Crystal; Symmetry; System; Method; Work function [eV]
Ni₃GeSi(112̄0) surface; P6̄m2; 5.7 Å slab; r²SCAN; 4.88
TaNbIn(100) surface; I4mm; 3.5 Å slab; HSE06; 3.48